{"compound": "Ta3AlB8 (tantalum aluminum boride)", "space_group": "P6/mmm", "system": "neutral antisite Ta on the Al sublattice, 48-atom supercell, elemental reference states", "method": "PBEsol", "formation energy [eV]": -1.58}
{"compound": "Mg2STe", "space_group": "R3m", "system": "neutral missing Mg atom (next to 1 S and 3 Te), calculated in a cell of 64 atoms", "method": "r2SCAN+D3(BJ)", "net spin moment of the cell [μB]": 2, "largest spin moment on one atom [μB]": 0.344}